First-principles data

compound; space group; system; method; remark; quadrupole coupling eQVzz/h of ⁶⁹Ga [MHz]; net spin on the atom (in its Voronoi cell) [electrons]
β-Ga2O3; C2/m; Ti on Ga's site next to interstitial O, charge 0, spin 1/2, on the Ga site with 6 O at a mean 2.00 Å, about C1 symmetry, nucleus: Ga with 6 O at 1.88 to 2.14 Å, 3.35 Å from the atom with the most spin; PBEsol on HSE06 geometries; this charge is never the stable one; -19.3; 0.000
wurtzite GaN; P63mc; Cd on Ga's site next to Zn on Ga's site, charge -1, spin 1/2, about C1 symmetry, nucleus: Ga with 4 N at 1.92 to 1.95 Å, 3.54 Å from the atom with the most spin; PBEsol on HSE06 geometries; -; -6.96; -0.001